{"formula": "clean amorphous InGaZnO4 surface", "case": "F atom (bonded to Zn of the surface) of intact adsorbed ClF3, surface coverage 0.86 nm⁻²", "xc": "r²SCAN+rVV10", "remark": "one small patch, and a learned potential made the glass; partly dissociated, with a bond stretched by over 18%; at best metastable, as a reacted form is lower", "bond length F-Zn (to the surface) [Å]": 1.97, "height above the adsorbate-free surface's top heavy atom [Å]": -0.1}